Calculated properties

Ag₄In₈Sr (space group C2/m), neutral indium vacancy defect (v_{In}) (14-fold site), 26-atom supercell, referenced to the pure elements by GGA-PBEsol -> defect formation energy 0.60 eV
N₈Y₅Zr₃ (space group R3̄m), neutral zirconium vacancy defect (v_{Zr}), 32-atom supercell, referenced to the pure elements by PET-OMat-S (machine-learned potential) -> defect formation energy 5.32 eV
MgPd2Ga (space group Fm-3m), neutral Pd-on-Mg antisite, 32-atom cell, from the pure elements by DFT-LDA (remark: doubtful: it includes the strain energy of another functional's geometry) -> defect formation energy 0.95 eV
AgCsSe₄ (space group P2₁2₁2₁), neutral silver vacancy defect (v_{Ag}), 24-atom supercell, referenced to the pure elements by GGA-PBEsol -> defect formation energy 1.00 eV
Sc2ZrPd (space group P4/mmm), neutral Sc vacancy, 32-atom cell, from the pure elements by HSE06 hybrid DFT (remark: doubtful: it includes the strain energy of another functional's geometry) -> defect formation energy 2.26 eV
As₃Ga₂In₄Sb₃ (space group P3m1), neutral interstitial antimony (Sbᵢ), 36-atom supercell, referenced to the pure elements by DFT-LDA (remark: doubtful: it includes the strain energy of another functional's geometry) -> defect formation energy 1.27 eV
A15 Nb₃Sb, neutral niobium vacancy defect (v_{Nb}), niobium-rich, 32 atoms/cell by r2SCAN meta-GGA -> defect formation energy 2.57 eV
In₄MnS₈Sn (space group R3m), neutral sulfur vacancy defect (v_{S}) (next to 4 In), 28-atom supercell, referenced to the pure elements by DFT-LDA (remark: not the ground state; doubtful: it includes the strain energy of another functional's geometry) -> defect formation energy 1.73 eV
Ag₅O₆Pb₂ (space group P3̄1m), neutral helium at an interstitial site (Heᵢ), 39-atom supercell, referenced to the pure elements by HSE06 hybrid DFT (remark: doubtful: it includes the strain energy of another functional's geometry) -> defect formation energy 0.85 eV
InNbO4 (space group Pnc2), neutral In-on-Nb antisite, 24-atom cell, from the pure elements by HSE06 hybrid DFT -> defect formation energy 8.95 eV
In6SSe8 (space group Cm), neutral Se vacancy (site 3 of 8), 45-atom cell, from the pure elements by DFT-LDA (remark: doubtful: it includes the strain energy of another functional's geometry) -> defect formation energy 1.33 eV
Br₅CsSn₂ (space group Fmmm), neutral tin vacancy defect (v_{Sn}), 32-atom supercell, referenced to the pure elements by GGA-PBEsol -> defect formation energy 2.42 eV
AgLa₂Si (space group P2₁/m), neutral lanthanum-on-silver antisite (La_{Ag}), 32-atom supercell, referenced to the pure elements by HSE06 hybrid DFT (remark: doubtful: it includes the strain energy of another functional's geometry) -> defect formation energy 0.77 eV
Se₃Te₂Zn₅ (space group R3m), neutral zinc vacancy defect (v_{Zn}) (site 5 of 5), 40-atom supercell, referenced to the pure elements by PET-OMat-S (machine-learned potential) -> defect formation energy 2.21 eV
P₂Pt₂SrY (space group P3̄m1), neutral yttrium vacancy defect (v_{Y}), 24-atom supercell, referenced to the pure elements by r2SCAN+SOC (remark: doubtful: it includes the strain energy of another functional's geometry) -> defect formation energy 5.40 eV
YIr3 (space group C2/m), neutral Ir vacancy (site 1 of 3), 36-atom cell, Y-rich by r2SCAN meta-GGA -> defect formation energy 1.03 eV
CoV₁₅ (space group Cmmm), neutral vanadium vacancy defect (Va_{V}) (site 2 of 7), cobalt-rich, 32 atoms/cell by r2SCAN+rVV10 -> defect formation energy 3.13 eV
AlAu₂Zn₂ (space group P2/c), neutral aluminum-on-zinc antisite (Al_{Zn}) (12-fold site), 30-atom supercell, referenced to the pure elements by r2SCAN+SOC (remark: doubtful: it includes the strain energy of another functional's geometry) -> defect formation energy -0.45 eV
MgCu6O8 (space group Fm-3m), neutral Cu vacancy, 30-atom cell, from the pure elements by HSE06 hybrid DFT (remark: doubtful: it includes the strain energy of another functional's geometry) -> defect formation energy 2.34 eV
NbTiZn₄ (space group F4̄3m), neutral zinc vacancy defect (v_{Zn}), 24-atom supercell, referenced to the pure elements by DFT-LDA (remark: doubtful: it includes the strain energy of another functional's geometry) -> defect formation energy 2.04 eV
Sb₄SeTe₂ (space group C2/m), neutral tellurium vacancy defect (v_{Te}) (site 1 of 2), 42-atom supercell, referenced to the pure elements by r2SCAN+D3(BJ) -> defect formation energy 1.76 eV
F₆FeNb (space group Fm3̄m), neutral iron vacancy defect (v_{Fe}), 32-atom supercell, referenced to the pure elements by GGA-PBEsol -> defect formation energy -1.50 eV
Cs₂F₆NaV (space group R3̄m), neutral vanadium vacancy defect (Va_{V}) (site 2 of 2), 40-atom supercell, referenced to the pure elements by r2SCAN meta-GGA (remark: doubtful: the run may have ended in a false, metastable or unconverged electronic or spin state) -> defect formation energy 10.72 eV
AuLa₂Rh₂ (space group P4/mbm), neutral lanthanum-on-gold antisite (La_{Au}), 30-atom supercell, referenced to the pure elements by GGA-PBEsol -> defect formation energy 0.72 eV